Computed values

VCuAu in P4/nmm / r2SCAN + spin-orbit coupling / magnetocrystalline anisotropy coefficient: 0.086 MJ/m³ / E_MCA: 0.023 meV per magnetic atom
Cs₂KPdF₆ in I4/mmm / DFT (r2SCAN) / convex hull distance ΔE_hull: 0.0 meV/atom / cohesive energy E_c: 3.66 eV atom⁻¹ / ρ: 4.56 g/cm3
EuOsRhB₂ in F222 / DFT (r2SCAN) / saturation magnetization: 1.04 T / Fermi-level spin polarization: 72 %
Fe₃Co₂Rh in P4/mmm / DFT (r2SCAN) / saturation magnetization: 2.25 T / Fermi-level spin polarization: -50 %
Cs₄HBr₂F in P2/m / hybrid DFT (HSE06) / computed minimum direct band gap: 4.36 eV / computed band gap including spin-orbit coupling: 4.30 eV
LaAu5Si2 in Immm / DFT (r2SCAN) / interband ε_2 at 3 eV: 12 / interband ε_2 at 5 eV: 7.5
BiCuSnSe₃ in P2₁/m / r2SCAN+rVV10 / computed lowest direct energy gap with spin–orbit effects: 0.53 eV
TiCo3H in Pm-3m / DFT (r2SCAN) / ΔE_f: -0.15 eV atom⁻¹
Zr₄RhN₂ in Cmcm / DFT (r2SCAN) / unscreened Drude plasma frequency ħω_p: 3.29 eV / lowest bare plasma energy over all polarisations: 2.02 eV / lowest plasmon energy: 14.18 eV / −ε_1/ε_2 at 633 nm: 0.12 / solar absorptance α_s (opaque): 44 % / visible light transmission (VLT) through a 10 nm film: 32 %
BaNi2Sb2 in I4/mmm, 121Sb Mössbauer spectrum / DFT (r2SCAN) / antimony isomer shift referenced to InSb: 0.83 mm/s / quadrupole coupling eQV_zz at the Sb site: -8.61 mm/s / electric field gradient V_zz at Sb: 19.6 ×10²¹ V/m² / Sb quadrupolar asymmetry parameter η_Q: 0.00
Cs₃Na₂HgF₉ in P-3m1 / DFT (r2SCAN) / magnetization M: 0.13 μ_B/atom
Rb2SrCl4 in Pbam / r2SCAN+rVV10 / avg. Bader vol. (Rb): 27.5 Å³ / avg. Bader vol. (Sr): 19.1 Å³ / avg. Bader vol. (Cl): 36.9 Å³